First-principles data

Formula & Symmetry & Theory & Average volume per atom [A^3/atom] \\
\hline
Al$_3$Te$_4$ & No. 166 & r2SCAN+rVV10 & 26.9 \\
Sc8RhPd2 & C2/m & r2SCAN & 20.8 \\
GdAuTe2 & P-421m & r2SCAN+rVV10 & 28.7 \\
TaNbNiPt & No. 99 & r2SCAN & 15.6 \\